Simulation summary

When a Cl atom (bonded to 2 In of the surface) of reacted Cl2 (split into Cl (on O) and Cl (on In)) on In2O3(111) (bixbyite, clean surface) (areal coverage of 0.56 per square nanometer) is calculated with r2SCAN+rVV10 (remark: other products may be lower), the shortest Cl–In bond length to the surface is 2.63 Å, the Cl-In bond length to surface (max) is 2.76 Å and the Δz above the uppermost heavy atom of the adsorbate-free surface is 0.8 Å.